First-principles data

Within RPBE//rev-vdW-DF2, RhF6 adsorbed on Rh(111) with a precoverage of 6.0 CH3 nm⁻² (simulation cell of 1.01 nm² in the surface plane) (remark: the same calculation in rev-vdW-DF2 missed its lab check on clean surfaces; the search may have missed a lower arrangement of the layer) is found to have an adsorption energy (negative if bound) of -3.23 eV and a change in adsorption energy from the clean surface (positive if weaker) of -0.17 eV.

An O atom (bonded to 2 In and 1 Ga; 3.66 Å from the defect) at an O vacancy (charge +2; the missing O was bonded to 2 In and 1 Ga; nearest metals Ga at 2.1 Å, In at 2.2 Å, In at 2.3 Å, In at 3.1 Å and Zn at 3.4 Å) in In-Ga-Zn oxide (amorphous, 3:1:1 metal atomic ratio) was studied in DFT (r2SCAN) (remark: not checked against measurements; a learned potential made the glass; without the cell's charged background, about 0.2 eV higher per unit of positive charge; with the core hole its sign may differ), where its initial-state O 1s binding-energy shift (relative to its element's mean in the defect-free film) equals -0.23 eV and its initial-state O 1s binding-energy shift (relative to the same atom without the defect) equals -0.29 eV.

Within PBEsol ΔSCF on r2SCAN+rVV10 geometries, a C atom (in C7H6O; bonded to 3 C) of reacted benzaldehyde (turned into C8H9O (with CH3 from the slab, on Si)) on OSiMe3- and OH-terminated amorphous SiO2 (2.1 and 2.1 per nm², respectively) (adsorbed at a surface density of 0.69 × 10¹⁴ per cm²) (remark: its lab check passed, but had no case like this; one small patch, and a learned potential made the glass; the surface is metastable, as it has a lower form; other products may be lower) is found to have a core-level C 1s binding energy (from the vacuum level of the adsorbate-free surface, calibrated to one measured line) of 289.47 eV.

Substitutional Au paired with substitutional Ga (AuSi–GaSi) in diamond cubic Si (charge 0, spin 1, about C3v symmetry, nucleus: Si with 3 Si at 2.34 to 2.36 Å and 1 Au at 2.42 Å, 2.42 Å from the atom with the most spin, mean of 3 alike) was studied in hybrid DFT (HSE06) (remark: the ground state is unsure; the isotropic part lacks core polarization), where its isotropic ²⁹Si hyperfine coupling a equals -41.9 MHz and its axial ²⁹Si hyperfine coupling b (A∥ = a + 2b) equals -15.5 MHz.